DFT results

* ZrGeSi (Cmcm), (021) surface: RPBE (remark: on (021), next to Ge, Si and Zr) RPBE energy of H2 fragments coadsorbed on neighboring sites 0.47 eV